[r²SCAN+U shifted to the HSE06 gap] ULi2F6 (#162): direct optical absorption onset E_onset at 1 μm⁻¹ = 6.81 eV, calculated E_onset − Eg = 3.15 eV, direct optical absorption onset E_onset at 10 μm⁻¹ = 6.99 eV, 589 nm absorption coefficient due to k-conserving transitions = 0.00 per μm, maximum theoretical PV efficiency for a 0.5-micrometer-thick absorber (direct absorption only) = 0.0 %
[r²SCAN+rVV10 shifted to the HSE06 gap] DyRbGeBr6 (#149) (remark: 4f levels left out): direct optical absorption onset E_onset at 1 μm⁻¹ = 4.35 eV, calculated E_onset − Eg = 0.00 eV, direct optical absorption onset E_onset at 10 μm⁻¹ = 4.44 eV, 589 nm absorption coefficient due to k-conserving transitions = 0.00 per μm, maximum theoretical PV efficiency for a 0.5-micrometer-thick absorber (direct absorption only) = 0.0 %
[r²SCAN shifted to the HSE06 gap] LaTlLi2O4 (#121): direct optical absorption onset E_onset at 1 μm⁻¹ = 3.43 eV, calculated E_onset − Eg = 0.26 eV, direct optical absorption onset E_onset at 10 μm⁻¹ = 3.72 eV, 589 nm absorption coefficient due to k-conserving transitions = 0.00 per μm, maximum theoretical PV efficiency for a 0.5-micrometer-thick absorber (direct absorption only) = 1.4 %
[r²SCAN shifted to the HSE06 gap] NpZnMg2O6 (#146): direct optical absorption onset E_onset at 1 μm⁻¹ = 4.08 eV, calculated E_onset − Eg = 0.54 eV, direct optical absorption onset E_onset at 10 μm⁻¹ = 4.67 eV, 589 nm absorption coefficient due to k-conserving transitions = 0.00 per μm, maximum theoretical PV efficiency for a 0.5-micrometer-thick absorber (direct absorption only) = 0.0 %
[r²SCAN+rVV10 shifted to the HSE06 gap] TlPb3Br7 (C2/m): direct optical absorption onset E_onset at 1 μm⁻¹ = 3.54 eV, calculated E_onset − Eg = 0.19 eV, direct optical absorption onset E_onset at 10 μm⁻¹ = 3.85 eV, 589 nm absorption coefficient due to k-conserving transitions = 0.00 per μm, maximum theoretical PV efficiency for a 0.5-micrometer-thick absorber (direct absorption only) = 1.0 %
[r²SCAN shifted to the HSE06 gap] InYSr2S5 (#36): direct optical absorption onset E_onset at 1 μm⁻¹ = 2.98 eV, calculated E_onset − Eg = 0.14 eV, direct optical absorption onset E_onset at 10 μm⁻¹ = 3.87 eV, 589 nm absorption coefficient due to k-conserving transitions = 0.00 per μm, maximum theoretical PV efficiency for a 0.5-micrometer-thick absorber (direct absorption only) = 4.8 %
[r²SCAN+rVV10 shifted to the HSE06 gap] Rb3Br2Cl (#164): direct optical absorption onset E_onset at 1 μm⁻¹ = 5.66 eV, calculated E_onset − Eg = 0.03 eV, direct optical absorption onset E_onset at 10 μm⁻¹ = 6.56 eV, 589 nm absorption coefficient due to k-conserving transitions = 0.00 per μm, maximum theoretical PV efficiency for a 0.5-micrometer-thick absorber (direct absorption only) = 0.0 %
[r²SCAN shifted to the HSE06 gap] VGaO4 (#12): direct optical absorption onset E_onset at 1 μm⁻¹ = 3.84 eV, calculated E_onset − Eg = 0.13 eV, direct optical absorption onset E_onset at 10 μm⁻¹ = 3.99 eV, 589 nm absorption coefficient due to k-conserving transitions = 0.00 per μm, maximum theoretical PV efficiency for a 0.5-micrometer-thick absorber (direct absorption only) = 0.2 %
[r²SCAN+U shifted to the HSE06 gap] CrAl7Bi4O18 (#3): direct optical absorption onset E_onset at 1 μm⁻¹ = 4.59 eV, calculated E_onset − Eg = 0.98 eV, direct optical absorption onset E_onset at 10 μm⁻¹ = 5.50 eV, 589 nm absorption coefficient due to k-conserving transitions = 0.00 per μm, maximum theoretical PV efficiency for a 0.5-micrometer-thick absorber (direct absorption only) = 0.1 %
[r²SCAN shifted to the HSE06 gap] InSrF5 (#15): direct optical absorption onset E_onset at 1 μm⁻¹ = 7.69 eV, calculated E_onset − Eg = 0.35 eV, direct optical absorption onset E_onset at 10 μm⁻¹ = 8.33 eV, 589 nm absorption coefficient due to k-conserving transitions = 0.00 per μm, maximum theoretical PV efficiency for a 0.5-micrometer-thick absorber (direct absorption only) = 0.0 %
[r²SCAN shifted to the HSE06 gap] ReSrN3 (#15): direct optical absorption onset E_onset at 1 μm⁻¹ = 3.08 eV, calculated E_onset − Eg = 0.07 eV, direct optical absorption onset E_onset at 10 μm⁻¹ = 3.13 eV, 589 nm absorption coefficient due to k-conserving transitions = 0.00 per μm, maximum theoretical PV efficiency for a 0.5-micrometer-thick absorber (direct absorption only) = 3.6 %
[r²SCAN+rVV10 shifted to the HSE06 gap] Cs2LiPuBr6 (P-3m1): direct optical absorption onset E_onset at 1 μm⁻¹ = 3.75 eV, calculated E_onset − Eg = 0.22 eV, direct optical absorption onset E_onset at 10 μm⁻¹ = 5.70 eV, 589 nm absorption coefficient due to k-conserving transitions = 0.00 per μm, maximum theoretical PV efficiency for a 0.5-micrometer-thick absorber (direct absorption only) = 0.2 %
[r²SCAN shifted to the HSE06 gap] GaInMgF6 (#149): direct optical absorption onset E_onset at 1 μm⁻¹ = 5.06 eV, calculated E_onset − Eg = 0.22 eV, direct optical absorption onset E_onset at 10 μm⁻¹ = 5.09 eV, 589 nm absorption coefficient due to k-conserving transitions = 0.00 per μm, maximum theoretical PV efficiency for a 0.5-micrometer-thick absorber (direct absorption only) = 0.0 %
[r²SCAN+rVV10 shifted to the HSE06 gap] C20H32O6 (#5): direct optical absorption onset E_onset at 1 μm⁻¹ = 5.59 eV, calculated E_onset − Eg = 0.08 eV, direct optical absorption onset E_onset at 10 μm⁻¹ = 5.61 eV, 589 nm absorption coefficient due to k-conserving transitions = 0.00 per μm, maximum theoretical PV efficiency for a 0.5-micrometer-thick absorber (direct absorption only) = 0.0 %
[r²SCAN shifted to the HSE06 gap] Cu2Zn3(SO4)2(OH)6·4H2O (#2): direct optical absorption onset E_onset at 1 μm⁻¹ = 4.59 eV, calculated E_onset − Eg = 0.07 eV, direct optical absorption onset E_onset at 10 μm⁻¹ = 4.75 eV, 589 nm absorption coefficient due to k-conserving transitions = 0.00 per μm, maximum theoretical PV efficiency for a 0.5-micrometer-thick absorber (direct absorption only) = 0.0 %
[r²SCAN shifted to the HSE06 gap] Cm(CN2)Cl (#11): direct optical absorption onset E_onset at 1 μm⁻¹ = 4.94 eV, calculated E_onset − Eg = 0.27 eV, direct optical absorption onset E_onset at 10 μm⁻¹ = 5.02 eV, 589 nm absorption coefficient due to k-conserving transitions = 0.00 per μm, maximum theoretical PV efficiency for a 0.5-micrometer-thick absorber (direct absorption only) = 0.0 %